crystal & symmetry & functional & average spin moment per Cr atom including induced moments [μB] \\
\hline
Na$_2$CrF$_8$ & C2/m & r2SCAN meta-GGA & 2 \\